Crystal & Case & Method & Remark & Energy to detach one atom as an isolated adatom [eV] \\
\hline
a 5-atom Au cluster on α-cristobalite SiO2(101) with 4.9 single silanols per nm² & lowest form found, unreacted with the surface & GGA-PBEsol & the same calculation in r2SCAN+rVV10 missed its lab check; may include a change of the surface itself & 1.79 \\
cluster of 3 Ru atoms on a MoS$_{2}$ monolayer & lowest-energy structure found, unreacted with the surface & GGA-PBEsol & the same calculation in r2SCAN+rVV10 missed its lab check; rests on an intact structure that is metastable against reacting with the surface & 2.12 \\